First-principles data

We ran PBEsol on Mn2Fe3VGe2N2 [Fmm2] (remark: doubtful) and found that its V/N is 10.6 Å³ per atom.